Within GGA-PBEsol, Co1 Cr1 V2 (P4/mmm) is found to have a D(E) averaged from about 0.4 eV below to about 0.4 eV above E$_{F}$ of 1.014 states/eV per atom, a spin polarisation in the vicinity of the Fermi level of 16.40 % and a maximum atom-resolved spin moment of 0.750 Bohr magnetons.
a Co1 Ge1(001) slab (Pnma) (12.1 Å thick film) was studied in optB86b-vdW (remark: doubtful: it includes the strain energy of another functional's geometry), where its surface formation energy equals 2.08 J/m².
an Au1 Pt3 Zn4(110) slab (P4/mmm) (4.0 Å thick film) was studied in r²SCAN, where its work function φ equals 4.76 eV.
A Nb dopant on a Cu site in L12-ordered Au$_{3}$Cu (on 1 of 8 sublattice sites) was studied in r²SCAN, where its unit-cell edge length a equals 4.030 Å, its doped-site bond distance d$_{avg}$, averaged over the 12 nearest neighbours equals 2.866 Å and its relative change in volume per atom equals 1.336 %.